Calculated properties

When substitutional fluorine on the selenium site in Ag₂In₂Se₃Te (space group No. 5) (4c lattice site at (0.25, 0.27, 0.74) in reduced coordinates) is calculated with r²SCAN+rVV10 with HSE06 band edges, the ε(+/0) − E_v is 0.92 eV and the E_c − ε(+/0) is 0.01 eV.